Simulation summary

## clean Mo(110) surface, intact adsorbed pyridine, surface concentration Γ = 0.89 nm⁻²
r2SCAN on r2SCAN+rVV10 geometries results
work function (WF) of the surface with the adsorbed species: 4.06 eV